1. a-InGaZnO4, H atom (of a hydroxyl; nearest O at 0.987 and 1.95 Å; its O has Zn at 2.03 Å (which has 3 O), In at 2.26 Å (5 O), In at 2.27 Å (6 O)) at an O vacancy holding two H (charge +2; as one H on metal and a hydroxyl; the missing O was bonded to 3 In and 1 Zn; nearest metals In at 1.8 Å, Zn at 2.0 Å, In at 2.4 Å, In at 2.6 Å and Ga at 3.5 Å): HSE06 on r²SCAN geometries (remark: such values missed their lab check, which had only other elements; a learned potential made the glass; includes a lasting rearrangement of the glass) quadrupole coupling C_Q of ²H 0.236 MHz, field-gradient asymmetry η 0.01
2. trimethylsilylated α-cristobalite SiO2(101) (2.4 OSiMe3/nm², 2.4 OH/nm²), Si atom (in F3Si; bonded to 3 F, and to C of the surface) of reacted SiF4 (split into CH3F3Si (with CH3 from the slab, with no bond to the surface) and F (on Si)), θ = 0.61 nm⁻²: HSE06 ΔSCF on r²SCAN+rVV10 geometries (remark: not checked against measurements; one of several forms of this termination; other products may be lower) core-level Si 2p3/2 binding-energy shift (relative to Si bonded to 4 F in gaseous SiF4) -3.14 eV